Calculated properties

single Cr adatom on a free-standing pristine 1H-MoSe2 monolayer, relaxed adsorption geometry by r2SCAN+rVV10 => Bader charge of Cr 0.59 e, Hirshfeld moment of Cr 4.77 μB, net spin moment 6 μB, shortest Cr-Se distance 2.56 Å